DFT results

clean Si(001)-(2×1) under +3.0% biaxial strain, reaction SiH2Cl2(g) → SiHCl2* + H* (dissociative adsorption) at the two atoms of one dimer (bare Si and bare Si), surface supercell of 2.51 nm² by transition-state theory on rev-vdW-DF2//r2SCAN+rVV10 (remark: r2SCAN+rVV10 missed its lab check on barriers) -> log₁₀ of the rate of crossing the barrier from the gas, per free site, in s⁻¹, at p = 1 Torr and T = 400 °C 2.3, log₁₀ of the rate of crossing the barrier from the gas, per free site, in s⁻¹, at p = 1 Torr and T = 600 °C 2.1, log₁₀ of the rate of crossing the barrier from the gas, per free site, in s⁻¹, at p = 1 Torr and T = 800 °C 2.0, log₁₀ of the rate of crossing the barrier from the gas, per free site, in s⁻¹, at p = 1 Torr and T = 1000 °C 2.0, base-10 logarithm of the rate constant (s⁻¹) at 400 °C, with the adsorbed state as the initial state 10.0, base-10 logarithm of the rate constant (s⁻¹) at 600 °C, with the adsorbed state as the initial state 10.3